{"formula": "non-crystalline InGaZnO4 formed by cooling at 3 kelvin per picosecond", "case": "O atom (of those within 4 Å) whose 1s level changes most at an O vacancy (charge +2)", "xc": "r2SCAN with half a core hole", "remark": "such values missed their lab check; a learned potential made the glass; some sites aren't minima in HSE06; some sites include a lasting rearrangement of the glass", "O K-edge absorption centroid shift relative to the same atom without the defect, averaged over 38 sites [eV]": -0.12, "change in centroid energy of an atom's O K-edge absorption on introducing the defect, lowest of 38 sites [eV]": -0.62, "ΔE_centroid (O K-edge XAS, same atom with defect minus without, max over 38 sites) [eV]": 0.44, "spread (1 s.d.) of the shift in the centre of gravity of the O K-edge absorption among 38 sites [eV]": 0.22, "average shift in the center of gravity of the O K-edge absorption relative to the same atom without the defect (4 sites with 2 In and 2 Ga nearest neighbors) [eV]": 0.00, "per-atom defect-induced shift of the O K-edge centroid, averaged over the 5 O sites coordinated by 2 In, 1 Ga and 1 Zn [eV]": -0.17}
{"formula": "amorphous oxide of In and Ga in the atomic ratio 1:1", "case": "hydroxyl's O at interstitial H (charge +1)", "xc": "r2SCAN with a full core hole", "remark": "such values missed their lab check; a learned potential made the glass; some sites include a lasting rearrangement of the glass", "O K-edge absorption centroid shift relative to the same atom without the defect, averaged over 32 sites [eV]": 1.02, "change in centroid energy of an atom's O K-edge absorption on introducing the defect, lowest of 32 sites [eV]": 0.61, "ΔE_centroid (O K-edge XAS, same atom with defect minus without, max over 32 sites) [eV]": 1.36, "spread (1 s.d.) of the shift in the centre of gravity of the O K-edge absorption among 32 sites [eV]": 0.20, "site-matched ΔE_c of the O K edge relative to the pristine host, averaged over 5 sites bonded to 2 In [eV]": 0.91, "average shift in the center of gravity of the O K-edge absorption relative to the same atom without the defect (9 sites with 2 In and 1 Ga nearest neighbors) [eV]": 1.00}
{"formula": "amorphous oxide of In and Zn in the atomic ratio 1:3", "case": "hydroxyl's O at interstitial H (charge +1)", "xc": "r2SCAN with a full core hole", "remark": "such values missed their lab check; a learned potential made the glass; some sites include a lasting rearrangement of the glass", "O K-edge absorption centroid shift relative to the same atom without the defect, averaged over 31 sites [eV]": 0.95, "change in centroid energy of an atom's O K-edge absorption on introducing the defect, lowest of 31 sites [eV]": 0.44, "ΔE_centroid (O K-edge XAS, same atom with defect minus without, max over 31 sites) [eV]": 1.37, "spread (1 s.d.) of the shift in the centre of gravity of the O K-edge absorption among 31 sites [eV]": 0.25, "average shift in the center of gravity of the O K-edge absorption relative to the same atom without the defect (6 sites with 2 In and 1 Zn nearest neighbors) [eV]": 1.10, "average shift in the center of gravity of the O K-edge absorption relative to the same atom without the defect (4 sites with 1 In and 1 Zn nearest neighbors) [eV]": 1.03}